crystal  space group  system  theory  remark  surface energy [J/m2]
Ga1 Ir1 Li2  F-43m  (331)-oriented surface  PBE  -  1.06
Ga1 P1 Pd5  P4/mmm  (100)-oriented surface  r2SCAN  -  1.47
Be1 Ra1 Se2  P21/c  (010)-oriented surface  r²SCAN+rVV10  -  0.40
BaY2BeO5  I4/mcm  (112) surface  r2SCAN  -  1.10
CsBaPt2  Pmmn  (001) surface  PBE  -  0.15
double perovskite Ba2ScSbO6  -  (110)-oriented surface  r2SCAN  -  1.46
La1 Mg2 Si2  P4/mmm  (111)-oriented surface  r2SCAN  -  0.97
Pb2 Y1  Cmcm  (111)-oriented surface  PBE  -  0.68
Ga2 Ir3 K1  P6/mmm  (11-21)-oriented surface  r2SCAN  -  1.15
Ac1 Pt2 Si2  C2/m  (101)-oriented surface  r2SCAN  -  1.13
Ba1 Li2 Pd2  I4/mmm  (105)-oriented surface  r2SCAN  perhaps lowered by a distortion  0.73
TiCuSn  P63mc  (10-13) surface  r2SCAN  -  1.39
LiMgPtIn  F-43m  (210) surface  r²SCAN+rVV10  -  1.31
La4 Pb1  I4/m  (121)-oriented surface  r²SCAN+rVV10  -  0.85
Th4C3N  Pm-3m  (100) surface  r2SCAN  -  0.91
BaSc4Au3Pb  P4/nmm  (001) surface  r2SCAN  -  0.25
full-Heusler ScPd2Pb  -  (331)-oriented surface  r²SCAN+rVV10  -  1.44
La1 Os4 Zr1  P63mc  (10-12)-oriented surface  PBE  -  1.80
Cl1 La1 N1  C2/m  (001)-oriented surface  r²SCAN+rVV10  -  0.11
Cu3Au-type Pt3Pb  -  (110)-oriented surface  PBE  -  1.00
Ca1 Ni2 Si2  I4/mmm  (101)-oriented surface, no spin  r2SCAN  -  1.50
Ba2ThP2  P-3m1  (0001) surface  r²SCAN+rVV10  -  0.35
CsPt2Zn2  I4/mmm  (103) surface  r²SCAN+rVV10  -  0.60
Hf1 S1 Se1  P2/m  (100)-oriented surface  r²SCAN+rVV10  -  0.36